With PBE, we obtain for a neutral vacancy on the Na sublattice (VNa) (site 3 of 3) in Na₃GdBr₆ in R3 (30-atom supercell) an average nearest-neighbor outward relaxation at the defect site of 0.106 Å and a displacement d_max of the most displaced host atom of 0.115 Å.
With PBEsol, we obtain for a neutral Zn vacancy in MgZn3O4 in Pm-3m (32-atom cell) an average nearest-neighbor outward relaxation at the defect site of 0.143 Å and a displacement d_max of the most displaced host atom of 0.146 Å.
With PBEsol, we obtain for a neutral Si vacancy (next to 7 Co, 5 Ge and 1 Si) in Co2GeSi in P21 (32-atom cell) an average nearest-neighbor outward relaxation at the defect site of -0.009 Å and a displacement d_max of the most displaced host atom of 0.157 Å.
Calculations on a neutral vacancy on the Ti sublattice (VTi) (site 2 of 2) in Ti₃WSi₈ in C2 (36-atom supercell) with r²SCAN yield an average nearest-neighbor outward relaxation at the defect site of -0.099 Å and a displacement d_max of the most displaced host atom of 0.177 Å.